beta-trisilicon tetranitride (P6_3/m, #176), yttrium incorporated on the silicon sublattice, charge +1, spin 1, about Cs symmetry, nucleus: N with 3 Si at 1.73 to 1.75 Å, 2.59 Å from the atom with the most spin; HSE06 hybrid DFT; ¹⁴N A-tensor eigenvalue of smallest magnitude 2.81 MHz; principal component of A(¹⁴N) with the second-largest magnitude 2.88 MHz; principal ¹⁴N hyperfine coupling constant of largest magnitude 12.3 MHz; core-polarization correction to the ¹⁴N Fermi-contact hyperfine coupling -3.02 MHz
gallium mononitride (GaN), gallium vacancy paired with tin incorporated on the gallium sublattice, charge -1, spin 1/2, about C1 symmetry, nucleus: N with 4 Ga at 1.94 to 1.96 Å, 2.97 Å from the atom with the most spin, the higher in isotropic coupling's size of 2 such; HSE06 hybrid DFT; ¹⁴N A-tensor eigenvalue of smallest magnitude 3.05 MHz; principal component of A(¹⁴N) with the second-largest magnitude 3.05 MHz; principal ¹⁴N hyperfine coupling constant of largest magnitude 9.26 MHz; core-polarization correction to the ¹⁴N Fermi-contact hyperfine coupling -1.94 MHz